DFT results

| Formula | Space group | System | Functional | Result |
|---|---|---|---|---|
| silver scandium zirconium sulfide Ag2Sc2ZrS6 | P-31m, no. 162 | at 300 K | r²SCAN | median group velocity of heat-carrying phonons along the direction of highest thermal conductivity 1.8 km/s; median lifetime of the phonons responsible for heat conduction along the easiest heat-flow direction 0.87 ps |
| Ga3PSe3 | Pmn21 | at 300 K | r²SCAN | median group velocity of heat-carrying phonons along the direction of highest thermal conductivity 1.6 km/s; median lifetime of the phonons responsible for heat conduction along the easiest heat-flow direction 23 ps |
| AsCaP | Pm, no. 6 | at 300 K | r²SCAN | median group velocity of heat-carrying phonons along the direction of highest thermal conductivity 2.1 km/s; median lifetime of the phonons responsible for heat conduction along the easiest heat-flow direction 5.0 ps |
| potassium metaplumbate | Cmc21, no. 36 | at 300 K | r²SCAN | median group velocity of heat-carrying phonons along the direction of highest thermal conductivity 2.0 km/s; median lifetime of the phonons responsible for heat conduction along the easiest heat-flow direction 3.3 ps |
| CaSc2Se4 | P2/m | at 300 K | r2SCAN+rVV10 | median velocity of phonons carrying heat along the worst-conducting direction 1.4 km/s; median lifetime of heat-carrying phonons along the direction of lowest thermal conductivity 13 ps |
| MnPSe3 | R-3 | at 600 K | r2SCAN+rVV10 | median velocity of phonons carrying heat along the worst-conducting direction 1.4 km/s; median lifetime of heat-carrying phonons along the direction of lowest thermal conductivity 17 ps |
| strontium selenogallate | Cccm, no. 66 | at 300 K | r2SCAN+rVV10 | median group velocity of heat-carrying phonons along the direction of highest thermal conductivity 1.5 km/s; median lifetime of the phonons responsible for heat conduction along the easiest heat-flow direction 12 ps |
| SrCuCrS3 | Cmcm | at 600 K | r²SCAN | median group velocity of heat-carrying phonons along the direction of highest thermal conductivity 2.4 km/s; median lifetime of the phonons responsible for heat conduction along the easiest heat-flow direction 2.3 ps |
| scandium(III) bromide | R-3, no. 148 | at 600 K | r2SCAN+rVV10 | median group velocity of heat-carrying phonons along the direction of highest thermal conductivity 1.3 km/s; median lifetime of the phonons responsible for heat conduction along the easiest heat-flow direction 4.0 ps |
| tungsten molybdenum selenide WMoSe4 | P-6m2, no. 187 | at 600 K | r2SCAN+rVV10 | median velocity of phonons carrying heat along the worst-conducting direction 1.3 km/s; median lifetime of heat-carrying phonons along the direction of lowest thermal conductivity 49 ps |
| BaY2O4 | Pnma | at 300 K | r²SCAN | median group velocity of heat-carrying phonons along the direction of highest thermal conductivity 2.1 km/s; median lifetime of the phonons responsible for heat conduction along the easiest heat-flow direction 5.5 ps |
| LiNOSi | Pca21, no. 29 | at 600 K | r²SCAN | median group velocity of heat-carrying phonons along the direction of highest thermal conductivity 4.0 km/s; median lifetime of the phonons responsible for heat conduction along the easiest heat-flow direction 3.8 ps |
| RbSSe2Sn | P-1, no. 2 | at 300 K | r2SCAN+rVV10 | median group velocity of heat-carrying phonons along the direction of highest thermal conductivity 1.2 km/s; median lifetime of the phonons responsible for heat conduction along the easiest heat-flow direction 4.9 ps |
| LaO2TeY | I4mm, no. 107 | at 600 K | r²SCAN | median group velocity of heat-carrying phonons along the direction of highest thermal conductivity 2.0 km/s; median lifetime of the phonons responsible for heat conduction along the easiest heat-flow direction 1.7 ps |
| manganese tin sulfide Mn2SnS6 | C2/m, no. 12 | at 600 K | r2SCAN+rVV10 | median velocity of phonons carrying heat along the worst-conducting direction 1.5 km/s; median lifetime of heat-carrying phonons along the direction of lowest thermal conductivity 29 ps |
| copper dibromide | C2/m, no. 12 | at 300 K | r2SCAN+rVV10 | median group velocity of heat-carrying phonons along the direction of highest thermal conductivity 2.8 km/s; median lifetime of the phonons responsible for heat conduction along the easiest heat-flow direction 6.4 ps |
| AlAsSSi | P3m1, no. 156 | at 300 K | r2SCAN+rVV10 | median velocity of phonons carrying heat along the worst-conducting direction 1.4 km/s; median lifetime of heat-carrying phonons along the direction of lowest thermal conductivity 88 ps |
| BaCuO7P2 | P-1, no. 2 | at 600 K | r²SCAN | median velocity of phonons carrying heat along the worst-conducting direction 1.7 km/s; median lifetime of heat-carrying phonons along the direction of lowest thermal conductivity 4.3 ps |
| B2Mg3O8Pd | C2/m, no. 12 | at 600 K | r²SCAN | median velocity of phonons carrying heat along the worst-conducting direction 3.2 km/s; median lifetime of heat-carrying phonons along the direction of lowest thermal conductivity 8.8 ps |
| L10 PtV | - | at 300 K | r²SCAN | median velocity of phonons carrying heat along the worst-conducting direction 2.3 km/s; median lifetime of heat-carrying phonons along the direction of lowest thermal conductivity 30 ps |
| Cl2Nd2O7Ta2 | C2/m, no. 12 | at 300 K | r²SCAN | median group velocity of heat-carrying phonons along the direction of highest thermal conductivity 2.5 km/s; median lifetime of the phonons responsible for heat conduction along the easiest heat-flow direction 7.2 ps |
| AsO4P | Pnma, no. 62 | at 300 K | r2SCAN+rVV10 | median group velocity of heat-carrying phonons along the direction of highest thermal conductivity 3.1 km/s; median lifetime of the phonons responsible for heat conduction along the easiest heat-flow direction 4.0 ps |
| zeta-divanadium pentoxide | - | at 600 K | r²SCAN | median velocity of phonons carrying heat along the worst-conducting direction 2.3 km/s; median lifetime of heat-carrying phonons along the direction of lowest thermal conductivity 6.6 ps |
| barium lanthanum aluminum sulfide Ba2LaAlS5 | Cmc21, no. 36 | at 300 K | r2SCAN+rVV10 | median group velocity of heat-carrying phonons along the direction of highest thermal conductivity 1.7 km/s; median lifetime of the phonons responsible for heat conduction along the easiest heat-flow direction 8.5 ps |